DFT results

Ca4HfN4 in P-1 was studied in HSE06, where its theoretical direct gap Eg^dir equals 2.30 eV. Within HSEsol, tetragonal copper indium ditelluride in I-42d is found to have a theoretical direct gap Eg^dir of 1.05 eV, a density of 6.11 g/cc and a signed distance to the hull of all other phases (positive above) of -64 meV atom⁻¹. In the lab, CuInTe2 (I-42d) shows a band gap of 0.96 eV (approximate) and a density of 6.1 g/cm³ (chalcopyrite). cubic Sc3AlO6 in Ia-3 was studied in HSE06, where its theoretical direct gap Eg^dir equals 4.81 eV. Within HSE06, AgMgF3 in Pnma is found to have a theoretical direct gap Eg^dir of 4.26 eV.